DFT results

Co3Ir (P2/c)
functional: r²SCAN
volume: 11.8 Å³/atom

Pt4W (I4/m, No. 87)
functional: r²SCAN
formation energy: -0.28 eV/atom